Calculated properties

transition-state theory on rev-vdW-DF2//r2SCAN+rVV10 gives the reaction [C8H17O3P]H* + Hf(NMe2)4 → [C8H17O3P]Hf(NMe2)3* + HNMe2 (Hf(NMe2)4 = tetrakis(dimethylamido)hafnium) at a full inhibitor layer of octylphosphonic acid (bound by OctPO3H2 → PC8H18O3* + ½ H2; 5.7 per nm²), less one molecule per cell, on clean (0001) surface of ruthenium (1.57 nm² cell, gas at 10 Pa) (remark: not checked against measurements; a lower path may exist; from a constrained structure, not a true saddle; the reference layer relaxed to a lower form; with estimated vibrations) an Arrhenius activation energy Ea with the adsorbed state as initial state, T = 250 °C of 5.93 eV, a log10 k_fwd (k_fwd in s⁻¹, adsorbed reactant) at 250 °C of -48.5 and a base-10 logarithm of the reactive sticking coefficient, 250 °C of -62.6. optB88-vdW//r2SCAN+rVV10 predicts that the reaction O-H* + Ru(tmm)(CO)3 → O-Ru(CO)3(tmm·H)* (Ru(tmm)(CO)3 = tricarbonyl(trimethylenemethane)ruthenium) on 2×1 reconstruction of Si(100) with one OH and one H coadsorbed on each dimer and OH at the same end of every dimer in a row (1.18 nm² cell) (remark: not checked against measurements) has a final-state energy with products adsorbed, relative to reactants at infinite separation of -0.73 eV. optB88-vdW//r2SCAN+rVV10 gives the reaction Zr(NMe2)4 → Zr(NMe2)3* + NMe2* (Zr(NMe2)4 = tetrakis(dimethylamido)zirconium) at a full inhibitor layer of butanethiol (bound by BuSH + OH* → C4H9S* + H2O; 3.0 per nm²), less one molecule per cell, on hydroxylated monoclinic ZrO2(-111), with 4.5 bridging OH per nm² (1.33 nm² cell) (remark: not checked against measurements; a lower path may exist; the top may be a constrained point on the way into the layer; the top of the way in, as none of the reaction's own was located) an apparent activation energy relative to the separated reactants of -0.99 eV and a ΔE‡ shift of the TS level by the inhibitor (inhibited − uninhibited, best site on each) of 0.44 eV. transition-state theory on optB88-vdW//r2SCAN+rVV10 predicts that bis(ethylcyclopentadienyl)ruthenium adsorbed on a full inhibitor layer of (dimethylamino)trimethylsilane (bound by SiMe3(NMe2) → SiMe3(NMe2)*; 0.9 per nm²) on amorphous Al2O3 bearing 7.2 fluorine atoms per square nanometer (1.11 nm² cell, gas at 10 Pa) (remark: not checked against measurements; crowded by its periodic images; one patch of a glass that a learned potential made; the slab has a lower form; with estimated vibrations) has a base-10 logarithm of the equilibrium fractional coverage of the intact adsorbate at 250 °C, without reactions of -1.5. optB88-vdW//r2SCAN+rVV10 gives the reaction MoO2Cl2 → MoO2Cl2* (between the inhibitors) at a full inhibitor layer of butanoic acid (bound by nPrCOOH → C4H7O2* + ½ H2; 5.6 per nm²), less one molecule per cell, on bare TiN(100) surface (1.78 nm² cell) (remark: not checked against measurements) a final-state energy with products adsorbed, relative to reactants at infinite separation of -1.96 eV. transition-state theory on rev-vdW-DF2//r2SCAN+rVV10 predicts that the reaction MoOF3* + H2 → MoHF3(OH)* on Cu2O(100) with 5.6 μ-OH/nm² (a copper native-oxide model) bearing the O-MoOF3* product of O-H* + MoOF4 → O-MoOF3* + HF (1.43 nm² cell, gas at 10 Pa) (remark: not checked against measurements; the precursor's own reaction is doubtful; with estimated vibrations) has a log10 k_fwd (k_fwd in s⁻¹, adsorbed reactant) at 250 °C of -4.9. optB88-vdW//r2SCAN+rVV10 gives the reaction [C4H9S]* + AlCl3 → Cl* + [C4H9S]AlCl2* at a full inhibitor layer of butanethiol (bound by BuSH → C4H9S* + ½ H2; 6.1 per nm²) on bare W(110) (1.48 nm² cell) (remark: not checked against measurements; from a constrained structure, not a true saddle; the top may be a constrained point on the way into the layer) an apparent activation energy relative to the separated reactants of 2.44 eV. rev-vdW-DF2//r2SCAN+rVV10 gives the reaction HfCl4 → HfCl3* + Cl* at a full inhibitor layer of isopropanol (bound by iPrOH → C3H7O* + ½ H2; 3.4 per nm²) on clean (111) surface of copper (1.48 nm² cell) (remark: not checked against measurements; includes a rearrangement of the surface; the inhibitors move aside, over an unknown barrier) a final-state energy with products adsorbed, relative to reactants at infinite separation of -1.83 eV. optB88-vdW//r2SCAN+rVV10 gives the reaction O-H* + MoO2Br2 → O-MoO2Br* + HBr on disordered RuO2 layer on Ru(0001), with 3.8 OH per nm² (a model of ruthenium's native oxide) (1.57 nm² cell) (remark: r2SCAN+rVV10 missed its lab check on barriers; its electronic state is in doubt; one patch of a glass that a learned potential made) an apparent activation energy relative to the separated reactants of -1.03 eV. transition-state theory on ωB97M-V//r2SCAN+rVV10 gives the reaction C6H6N* + H2 → aniline + H* at a full inhibitor layer of aniline (bound by aniline → C6H6N* + H*; 1.4 per nm²) on amorphous SiO2 dried to 1.4 free OH per nm², with strained Si atoms exposed (1.45 nm² cell, gas at 10 Pa) (remark: r2SCAN+rVV10 missed its lab check on layers' densities and losses; one patch of a glass that a learned potential made; the slab has a lower form) an Arrhenius activation energy for desorption of the gaseous product at 250 °C of 0.47 eV and a log10 of the first-order rate constant for desorption of the gaseous product in s⁻¹ at 250 °C of 11.4. transition-state theory on optB88-vdW//r2SCAN+rVV10 gives tris(acetylacetonato)ruthenium adsorbed on bare TaN(100) (cubic, distorted) (1.54 nm² cell, gas at 10 Pa) (remark: not checked against measurements; a structure isn't fully relaxed; crowded by its periodic images; its electronic state is in doubt; the adsorbed molecule has a nearly broken bond; the ideal slab's distortion is peculiar to this cell) a base-10 logarithm of the equilibrium fractional coverage of the intact adsorbate at 250 °C, without reactions of 0.0. transition-state theory on HSE06-D3(BJ)//r2SCAN+rVV10 predicts that the reaction O-H* + Hf(NMe2)4 → O-Hf(NMe2)3* + HNMe2 (Hf(NMe2)4 = tetrakis(dimethylamido)hafnium) at a full inhibitor layer of aniline (bound by aniline + OH* → C6H6N* + H2O; 3.3 per nm²), less one molecule per cell, on hexagonal-phase La2O3(0001) hydroxylated to 10.0 OH groups/nm² (1.20 nm² cell, gas at 10 Pa) (remark: not checked against measurements; the slab has a lower form; the surface has many forms, and lower ones may exist; with estimated vibrations) has a log10 k_fwd (k_fwd in s⁻¹, adsorbed reactant) at 250 °C of -0.5. rev-vdW-DF2//r2SCAN+rVV10 predicts that the reaction Cl* + Hf(MeCp)2Me(OMe) → OMe* + Hf(MeCp)2MeCl (Hf(MeCp)2Me(OMe) = methoxo(methyl)bis(methylcyclopentadienyl)hafnium) on Cl-covered m-HfO2(-111) (terminal: 2.3 nm⁻², bridging: 6.9 nm⁻²) (1.31 nm² cell) (remark: not checked against measurements; includes the strain of a crowded layer) has a final-state energy with products adsorbed, relative to reactants at infinite separation of -0.90 eV, a ΔE_rxn (separated reactants → separated products) of -0.36 eV and an energy required to desorb the gaseous product of 0.54 eV. optB88-vdW//r2SCAN+rVV10 gives the reaction O-H* + Ru(cymene)(chd) → O-Ru(chd)(cymene·H)* (Ru(cymene)(chd) = (1,3-cyclohexadiene)(p-cymene)ruthenium) on a-MoO3 with 4.1 OH/nm² (Mo native oxide model) (1.46 nm² cell) (remark: not checked against measurements; a structure isn't fully relaxed; one patch of a glass that a learned potential made) an energy of the adsorbed products relative to the separated reactants, with surface annealing of -1.19 eV. transition-state theory on rev-vdW-DF2//r2SCAN+rVV10 (no better than guessing on published processes) predicts that the initial uptake of tricarbonyl(trimethylenemethane)ruthenium with no inhibitor on pristine Rh(111) compared to a-SiO2 with a surface OH density of 4.1 per nm² (precursor at 10 Pa) (remark: this method missed its lab check on sticking probabilities; first steps on ideal surfaces, not a film's selectivity; one patch of a glass that a learned potential made; the reference surface relaxed to a lower form; the slab has a lower form; this approach missed its lab check on selectivity; uptake on Rh(111) may be too high) has a log10 of the uptake rate ratio of Rh(111) to SiO2 at 150 °C of 8.7. HSE06-D3(BJ)//r2SCAN+rVV10 gives H2 adsorbed on wurtzite CoO(0001) with 5.7 bridging OH per nm² (a model of cobalt's native oxide), carrying the product of MoOF4 → MoOF3* + F* (1.40 nm² cell) (remark: not checked against measurements; the precursor's own reaction is doubtful) a molecular ΔE_ads (negative for binding) of -0.11 eV.